Simulation summary

With DFT-r2SCAN, we obtain for Co3MnP4 in No. 6 a resistivity times mean free path along worst axis of 44.8 ×10⁻¹⁶ Ω m² and a spin polarisation of current of 47 %.
With r²SCAN+rVV10, we obtain for C8H5FeNO2S in No. 2 a calculated least direct gap of 2.64 eV.